DFT-r2SCAN gives Ge4Si2V3 in C222, #21 a density of 6.69 g/cm³, an energy above competing phases of 123 meV/atom, a cohesive energy of 4.53 eV/atom and a states at Fermi level of 0.42 per eV per atom.
r2SCAN+rVV10 gives Cd2Hf3Rh4 in I4/mmm, #139 a net moment of 0.00 μB/atom.
DFT-r2SCAN gives rutile MgF2 in P42/mnm a hole self-trapping energy of 1.42 eV and a depth of the self-trapped hole's level of 3.50 eV.
Measurements on Pt2Sr (Fd-3m) find a density of 13.65 g/cm³ (Cu2Mg type (C15)). DFT-r2SCAN gives MgCu2-type Pt2Sr a density of 13.27 g/cm³, a cohesive energy of 5.33 eV/atom and a states at Fermi level of 0.67 per eV per atom.
DFT-r2SCAN predicts that Ni6SnTa in Pmm2, #25 has an energy of formation of -0.19 eV/atom.
r2SCAN+rVV10 predicts that Cs2PdPt2S4 in Fmmm, #69 has a volume of 26.1 Å³/atom.
DFT-r2SCAN predicts that Cu2InLuO4 in P-3m1, #164 has a net moment of 0.00 μB/atom.
DFT-HSE06 gives CuLaOS in P4/nmm, #129 a net moment of 0.00 μB/atom.